Calculated properties

When In4N3P (space group Pm) is calculated with WC, the theoretical band-gap energy is 0.00 eV.